{"formula": "PbSn₂S₂Se (110)", "sg": "Cmc2₁, no. 36", "case": "film thickness 17.0 Å", "xc": "HISS", "remark": "doubtful: it includes the strain energy of another functional's geometry", "specific surface energy [J m-2]": -0.02}
{"formula": "Hf₄FeSi (101)", "sg": "P4/mcc, no. 124", "case": "film thickness 4.1 Å", "xc": "PET-OMat-S (machine-learned potential)", "specific surface energy [J m-2]": 1.81}
{"formula": "KInGe₂O₆ (001)", "sg": "C2/c, no. 15", "case": "film thickness 8.2 Å", "xc": "DFT-PBEsol", "specific surface energy [J m-2]": 1.09}
{"formula": "VIr₂Al₈ (001)", "sg": "Immm, no. 71", "case": "film thickness 5.5 Å", "xc": "TM", "remark": "doubtful: it includes the strain energy of another functional's geometry", "specific surface energy [J m-2]": 2.41}
{"formula": "cerium disulfide (100)", "sg": "P4/nmm, no. 129", "case": "film thickness 16.0 Å", "xc": "DFT-PBEsol", "specific surface energy [J m-2]": 0.45}
{"formula": "Fe₆Co (101)", "sg": "I4/mmm, no. 139", "case": "film thickness 8.3 Å", "xc": "DFT-PBEsol", "specific surface energy [J m-2]": 3.09}
{"formula": "IrCo5", "sg": "Cm", "case": "(010) surface, 3.8 Å film", "xc": "hybrid DFT (HSE06)", "remark": "doubtful: it includes the strain energy of another functional's geometry", "specific surface energy [J m-2]": 1.89}
{"formula": "SnPtO₄ (010)", "sg": "Cmmm, no. 65", "case": "film thickness 13.2 Å", "xc": "MS0", "remark": "doubtful: it includes the strain energy of another functional's geometry", "specific surface energy [J m-2]": 1.20}
{"formula": "PdAl (110)", "sg": "P2₁3, no. 198", "case": "film thickness 13.7 Å", "xc": "DFT-PBEsol", "specific surface energy [J m-2]": 1.95}
{"formula": "Zn₂ZrGe₂ (001)", "sg": "Cmcm, no. 63", "case": "film thickness 7.6 Å", "xc": "PET-OMAD-S (machine-learned potential)", "specific surface energy [J m-2]": 1.37}
{"formula": "ScPtAgIn (110)", "sg": "F4̄3m, no. 216", "case": "film thickness 4.7 Å", "xc": "PET-MAD-S 1.6 (machine-learned potential)", "specific surface energy [J m-2]": 1.07}
{"formula": "Ir₂PdSi₂ (100)", "sg": "P4/mbm, no. 127", "case": "film thickness 7.0 Å", "xc": "DFT (LDA)", "remark": "doubtful: it includes the strain energy of another functional's geometry", "specific surface energy [J m-2]": 2.44}
{"formula": "TaFeGe (112̄0)", "sg": "P6₃mc, no. 186", "case": "film thickness 4.1 Å", "xc": "PET-OMat-S (machine-learned potential)", "specific surface energy [J m-2]": 1.69}
{"formula": "Nb₃Ir₄Zn (110)", "sg": "P4/mmm, no. 123", "case": "film thickness 4.0 Å", "xc": "hybrid DFT (HSE06)", "remark": "doubtful: it includes the strain energy of another functional's geometry", "specific surface energy [J m-2]": 2.47}
{"formula": "Na₂CrF₄ (010)", "sg": "P2₁/c, no. 14", "case": "film thickness 9.4 Å", "xc": "DFT-PBEsol", "specific surface energy [J m-2]": 0.38}
{"formula": "Co4ZnAl5", "sg": "P4/mmm", "case": "(110) surface, 8.0 Å film", "xc": "vdW-DF", "remark": "doubtful: it includes the strain energy of another functional's geometry", "specific surface energy [J m-2]": 1.56}